With GGA-PBEsol, we obtain for MoSi8VW2 in P-1 a V–neighbour distance averaged over the 10 closest atoms of 2.570 Å.